Computed values

tetragonal Lu2Zn2AsSbO2 in P4mm by r²SCAN0 → calculated minimum vertical band gap 2.061 eV
SrLa2S2F4 in I4/mmm by evGW0@PBEsol → calculated minimum vertical band gap 3.791 eV
orthorhombic ordered BaSe0.25S0.5Te0.25 in Pmmm, uniaxial [001] strain of +1.5% by HSE06 → calculated minimum vertical band gap 2.636 eV
zinc-blende indium(III) nitride, -4.5% biaxial strain in (110), no Poisson relaxation by r²SCAN (remark: doubtful: the gap is so narrow that the bands may be crossed or inverted) → calculated minimum vertical band gap 0.033 eV; vs experimental value: unstrained InN (zincblende, F-43m): band gap 0.61 eV (direct)
monoclinic strontium gallium tantalate in C2/m by DD-r²SCANH+SOC → calculated minimum vertical band gap 6.692 eV
trigonal ZrSn2O6 in P-31m, constrained to the ZrGe2O6 lattice by evGW0@PBEsol → calculated minimum vertical band gap 7.282 eV
tetragonal AuAlSe2 in I-42d, constrained to the AgAlSe2 lattice by r²SCAN → calculated minimum vertical band gap 0.565 eV
orthorhombic strontium peroxide in Immm, uniaxial [100] strain of -2% by DD-r²SCANH → calculated minimum vertical band gap 6.047 eV
NaInS2 in I-42d by evGW0@r²SCAN → calculated minimum vertical band gap 3.817 eV
orthorhombic ScZnRhO4 in Imma, +1.5% biaxial strain in (100), no Poisson relaxation by HSE06 → calculated minimum vertical band gap 2.574 eV
orthorhombic CsMgAgS2 in Cmme, under biaxial strain of +1.5% in the (010) plane by HSE06 → calculated minimum vertical band gap 3.389 eV, E_strain 1.787 meV atom⁻¹, half-trace of the in-plane stress tensor (compression negative) 0.655 GPa
ScSb2Se2S2Br in C2/m, -1% uniaxial strain along [010] by HSE06+D3(BJ) → calculated minimum vertical band gap 1.897 eV, E_strain 0.634 meV atom⁻¹, uniaxial tensile stress (negative in compression) -0.884 GPa
cubic LiHfIrGe in F-43m by HSE06 → calculated minimum vertical band gap 2.265 eV
NaO in P63/mmc by HSE06 → calculated minimum vertical band gap 3.899 eV
tetragonal PtTeO4 in I-4 by B1WC → calculated minimum vertical band gap 1.711 eV
GaBr2I in P63/mmc by HSE06 (remark: doubtful: it relaxed to a cell whose proportions differ from the given one's by over 8%) → calculated minimum vertical band gap 2.388 eV, mh* (harmonic average over directions) 1.172 mₑ
tetragonal KAcPb2Se4 in I4/mmm by r²SCAN+SOC → calculated minimum vertical band gap 0.598 eV
MgS in P42/mnm, -2% biaxial strain in the (110) plane by r²SCAN → calculated minimum vertical band gap 4.194 eV
cubic Cs2FeCdC6N6 in Fm-3m, at p = 2 GPa by M11 → calculated minimum vertical band gap 10.39 eV
Zn2Mg2SeTe3 in R3m, on the lattice of Cd2Mg2SeTe3 by DD-RSH-CAM → calculated minimum vertical band gap 2.466 eV
orthorhombic germanium(II) oxide in Pmn21 by HSE06 → calculated minimum vertical band gap 2.799 eV
rhombohedral bismuth trioxide in R-3c by LC-ωPBE → calculated minimum vertical band gap 8.651 eV; vs experimental value: Bi2O3 (β, tetragonal, P-421c): band gap 2.58 eV
orthorhombic BaMgSe2 in Cmcm by DD-RSH-CAM → calculated minimum vertical band gap 3.570 eV
orthorhombic MnAlSi in Pnma by HSEsol → calculated minimum vertical band gap 2.250 eV